DFT results

According to HSE06, Ba3In2As2P2 [C2] (remark: doubtful: it includes the strain energy of another functional's geometry) has a mixing enthalpy with respect to C2/c Ba3In2P4 and C2/c Ba3In2As4 of 3.989 meV atom⁻¹.